DFT results

AlAsO4 (aluminium arsenate) [Cmcm], keeping the AlPO4 lattice | HSE06 | calculated direct gap E_g,dir: 5.519 eV
BaAg2TiF8 [P2/m], biaxially strained by -0.75% in the (100) plane | LDA | calculated direct gap E_g,dir: 1.890 eV